Calculated properties

DFT-r2SCAN gives hexagonal MgAuIn in P-62m, no. 189 a computed band gap of 0.0 eV. r²SCAN+SOC predicts that tetragonal Cs₂CuF₆ in I4/mmm, no. 139 has a magnetic anisotropy constant of -0.19 MJ/m³, a magnetic anisotropy energy of -0.21 meV per magnetic atom and a spin magnetisation of 0.07 T. DFT-r2SCAN predicts that rhombohedral Pt₃AlB in R-3c, no. 167 has a quadrupole coupling size (B) of 1.18 MHz and a highest NQR line (B) of 0.588 MHz. DFT-r2SCAN gives triclinic Sr₂₂Nb₁₀O₄₇ in P1, no. 1 a computed band gap of 3.1 eV.